First-principles data

With PET-MAD-S 1.6 (machine-learned potential), we obtain for a V_Mg[0] center in BaMgPt2Zn [I-4m2, tetragonal] (25-site supercell, all Δμ = 0 relative to the elemental phases) a formation energy of 2.04 eV.
With r2SCAN, we obtain for a V_Sc[0] center (site 2 of 4) in Sc3ZrO [Cm, monoclinic] (calculated in a cell of 30 atoms) an electronic density of states near the Fermi level (within about 0.4 eV) of 0.986 states/eV per atom.
With r2SCAN+D3(BJ), we obtain for a two-dimensional structure of WMoS3Se [Cm, monoclinic] (1L) a mean nearest-neighbor separation of 2.422 angstrom, an out-of-plane distance between the outermost atoms of 3.269 angstrom, a unit cell dimension a of 3.202 angstrom and a unit cell dimension b of 5.546 angstrom.
With SevenNet-0 (machine-learned potential), we obtain for LuBiO4 [P2_1/c, monoclinic] a bulk modulus K of 92 GPa.
Calculations on ZnCd3Ga2N2O4 [P1, triclinic] with r2SCAN yield a directionally averaged hole effective mass (harmonic mean) of 0.934 m_0 and a mixing energy relative to Zn2GaNO2 and Cd2GaNO2 in the Cmc21 structure of 8.237 meV atom⁻¹.
With vdW-DF3-opt1, we obtain for the ScIrBi (110) surface [F-43m, cubic] (d_slab = 11.3 Å) an electronic density of states near the Fermi level (within about 0.2 eV) of 0.793 states/eV per atom.
With PBEsol, we obtain for the Y3CuAl5 (10-10) surface [P-62m, hexagonal] (d_slab = 12.0 Å) (remark: doubtful) an electronic density of states near the Fermi level (within about 0.2 eV) of 0.502 states/eV per atom.
Calculations on a neutral Fe vacancy (next to 3 Fe, 1 Mn and 8 Ni) in MnFe3Ni4 [P2/m] (32-atom cell, from the pure elements) with BEEF-vdW (remark: doubtful: it includes the strain energy of another functional's geometry) yield a formation energy of 1.42 eV.
Calculations on a Nb_i[0] center in Li7NbO6 [R3, rhombohedral] (28-site supercell, all Δμ = 0 relative to the elemental phases) with PBEsol yield a formation energy of 3.28 eV.
Calculations on a Cl_Se center in Pb4SSeTe2 [R-3m, rhombohedral] (1/4 substitution) with r2SCAN (remark: doubtful) yield an energy of substitution of -0.07 eV.
With HSE12s, we obtain for La4PSe2S [I4/mmm] a computed band gap of 0.00 eV.
With r2SCAN, we obtain for Zn substituting for Mg in MgHfIr2 [P4/mmm] (1 in 8) a computed E_gap (HOMO-LUMO) of 0.000 eV.
With r2SCAN, we obtain for an In_Ga center in Sc3GaO [P6_3/mmc, hexagonal] (1/6 substitution) an energy of substitution of 0.15 eV.
In experiments on undoped SnO2 (phase not stated), the band gap is 3.6 eV (bulk, approximate). Calculations on a Mo_Sn center in pyrite-type SnO2 (dopant: Mo, 6.25%) with HSE06 yield a computed max. energy gap near EF of 1.499 eV, a computed E_gap (HOMO-LUMO) of 0.771 eV, a M_tot per cell of 1.998 μ_B and a largest on-site spin moment of 1.717 μ_B.
Calculations on a Ge_Al center (site 3 of 4) in In3Al4P6As [Cm, monoclinic] (1/12 substitution) with r2SCAN yield a unit cell dimension a of 13.30 angstrom, a unit cell dimension b of 4.047 angstrom, a c-axis lattice parameter of 12.05 angstrom, an average distance from the dopant site to its 4 nearest neighbors of 2.472 angstrom and a change in average atomic volume of 0.420 %.
With r2SCAN, we obtain for Li2TlAsI6 [R-3] a directionally averaged hole effective mass (harmonic mean) of 0.472 m_0.
Calculations on Pt6Cu5Sb [Immm, orthorhombic] with PBEsol yield a bulk modulus K of 215 GPa.
With r2SCAN, we obtain for ordered Ti4Al2.5Ga0.5 [Immm, orthorhombic] an enthalpy of formation of -0.43 eV per atom.
Calculations on K7NaO4 [Imm2] with MACE-MPA-0 (machine-learned potential) yield a polycrystalline shear modulus in the Voigt-Reuss-Hill approximation of 9.47 GPa, a modulus of elasticity (Hill average) of 24.81 GPa, a largest normal-mode wavenumber at the simulation cell's Brillouin-zone center of 298.9 1/cm, a mixing energy relative to K2O and Na2O in the P42/mnm structure of 8.081 meV atom⁻¹, a VRH Poisson's ratio of 0.309 and a polycrystalline P-wave velocity of 4.181 km s⁻¹.
Calculations on CaRh2GaGe [I4mm, tetragonal] with N12 yield an electronic density of states near the Fermi level (within about 0.4 eV) of 0.415 states/eV per atom.
Calculations on a N_i[0] center in Y6Sb5Se [C2/m, monoclinic] (calculated in a cell of 36 atoms) with r2SCAN yield an electronic density of states near the Fermi level (within about 0.4 eV) of 0.182 states/eV per atom.
With HSEsol, we obtain for a V_N[0] center in Zr3NO [R-3, rhombohedral] (calculated in a cell of 30 atoms) an electronic density of states near the Fermi level (within about 0.4 eV) of 0.340 states/eV per atom.
Calculations on Pb2Ti4O9ClF [Cm, monoclinic] with r2SCAN yield a ρ of 5.754 g/cm³, a mean nearest-neighbor separation of 2.013 angstrom, a unit cell dimension a of 15.68 angstrom, a unit cell dimension b of 3.786 angstrom, a c-axis lattice parameter of 10.70 angstrom and a conventional unit-cell parameter β of 133.0 degrees.
Calculations on TaPd5Zn4 [P4/mmm, tetragonal] with PET-MAD-S 1.6 (machine-learned potential) yield a volume per atom of 14.4 Å³ per atom.